Simulation summary

Calculations on NaCaCoH6 [F-43m, No. 216] with SevenNet-0 (machine-learned potential) (remark: without LO-TO splitting) yield a highest-frequency Γ mode without LO–TO splitting of 1690 cm⁻¹.

With PBEsol, we obtain for InGa4Sb5 [Imm2, No. 44] (remark: without LO-TO splitting) a highest-frequency Γ mode without LO–TO splitting of 219 cm⁻¹.

Calculations on ZrAsS [Immm, No. 71] with PET-MAD-S 1.6 (machine-learned potential) (remark: without LO-TO splitting) yield a highest-frequency Γ mode without LO–TO splitting of 317 cm⁻¹.

Calculations on Ti2RuSi2 [P4/mbm] with PET-MAD-S 1.6 (machine-learned potential) (remark: without LO-TO splitting) yield a highest-frequency Γ mode without LO–TO splitting of 449 cm⁻¹.

Calculations on La2C2O [C2/c] with PBEsol (remark: without LO-TO splitting) yield a highest-frequency Γ mode without LO–TO splitting of 1506 cm⁻¹.

Calculations on SrAu2ZnGa [I-4m2, No. 119] with PET-OMat-S (machine-learned potential) (remark: without LO-TO splitting) yield a highest-frequency Γ mode without LO–TO splitting of 149 cm⁻¹.

With MACE-MPA-0 (machine-learned potential), we obtain for In2B2As3Sb [Cm] (remark: doubtful: it relaxed to a cell whose proportions differ from the given one's by over 8%; without LO-TO splitting) a highest-frequency Γ mode without LO–TO splitting of 393 cm⁻¹.

With PBEsol, we obtain for Ni2AgCu5 [Pmm2, No. 25] (remark: without LO-TO splitting) a highest-frequency Γ mode without LO–TO splitting of 267 cm⁻¹.

Calculations on VSe5 [Cmcm, No. 63] with rVV10 (remark: without LO-TO splitting) yield a highest-frequency Γ mode without LO–TO splitting of 311 cm⁻¹.

Calculations on Ca2Mg3Y [P4/mmm, No. 123] with PET-OMat-S (machine-learned potential) (remark: without LO-TO splitting) yield a highest-frequency Γ mode without LO–TO splitting of 209 cm⁻¹.

With MACE-MPA-0 (machine-learned potential), we obtain for Ti3Ni3GeSi2 [P-62m, No. 189] (remark: without LO-TO splitting) a highest-frequency Γ mode without LO–TO splitting of 374 cm⁻¹.

Calculations on Ti4C2SbP [P-6m2, No. 187] with PET-MAD-S 1.6 (machine-learned potential) (remark: without LO-TO splitting) yield a highest-frequency Γ mode without LO–TO splitting of 567 cm⁻¹.